DFT results

Ni<sub>2</sub>SbTe (P-6m2)
functional: r²SCAN+rVV10
K<sub>0</sub>: 119 GPa

wurtzstannite Cu<sub>2</sub>CdGeS<sub>4</sub>
functional: r2SCAN
optical dielectric constant: 7.85
lowest optical phonon frequency ω<sub>opt</sub>(Γ): 49 cm-1
highest zone-centre vibrational frequency including the LO shift: 395 cm-1
average polar-mode frequency ⟨ω⟩: 148 cm-1

NaGaTeO<sub>5</sub> (C2/c)
functional: r²SCANh
remark: without LO-TO splitting
top zone-centre optical mode: 872 cm-1

Cu2ZnGeTe4 (I-4)
functional: r²SCAN+rVV10
mass per unit volume: 6.02 g/cm^3
signed distance to the hull of all other phases (positive above): 11 meV atom⁻¹
cohesive energy (E<sub>coh</sub>): 3.21 eV per atom
density of states at the Fermi energy: 0.01 per eV per atom
lab value: Cu2ZnGeTe4 (stannite, I-42m): density 6.067 g/cm³ (300 K, X-ray)

Y2SnSe (I41/amd)
functional: r²SCAN+rVV10
modulus of rigidity: 42 GPa
Young's modulus (Y): 104 GPa

Mg<sub>3</sub>ZnS<sub>4</sub> (P-43m)
functional: r²SCAN's bands fitted to HSE06's (with spin-orbit coupling)
electronic band gap used (HSE06 hybrid functional, spin-orbit effects included): 4.11 eV

KCa<sub>2</sub>LaF<sub>8</sub> (P4/mmm), temperature: 300, mass of: La, mass: 40.1
functional: Boltzmann equation in r²SCAN, with La's mass set to 40.1
κ<sub>l</sub>,avg (300 K, BTE, r2SCAN, mass of one element modified): 3.78 W/mK
maximum directional κ<sub>L</sub> at 300 K from the r2SCAN phonon Boltzmann transport equation with one element's mass modified: 4.07 W/mK
minimum over directions of the lattice thermal conductivity κ<sub>l</sub> at 300 K from r2SCAN Boltzmann transport with mass substitution on one element: 3.64 W/mK
κ<sub>lat</sub> anisotropy ratio (max/min) at 300 K from the r2SCAN phonon BTE with mass substitution on a single element: 1.12
mean phonon thermal conductivity of the isotopically pure crystal at 300 K from the Boltzmann transport equation in r2SCAN, with the mass of one element altered: 3.79 W/mK
mean relative phonon linewidth at 300 K (BTE, r2SCAN, one element's mass changed): 4.41 %

Li<sub>4</sub>Sm<sub>3</sub>Ge<sub>4</sub> (Immm)
functional: phonons alone in r²SCAN, at 300 K
r2SCAN electron mean free path at 300 K: 9.9 nm